First-principles data

Crystal & System & Theory & Remark & Energy with respect to 0.5 SrZrO3 + 0.5 CaZrO3 in their perovskite phases [meV per formula unit] \\
\hline
Sr-site-substituted SrZrO3 in the perovskite structure (4 Ca per 8 f.u.) & one quasi-random cell, stress-free & DFT-LDA & not checked against measurements; the perovskite cell's tilts and polarity may come from its cation order & 51.9 \\